First-principles data

Formula, Space group, System, Functional, V/N [Å3/atom]
rhombohedral InN2Sc, R3m, at 10 GPa, r2SCAN+rVV10, 14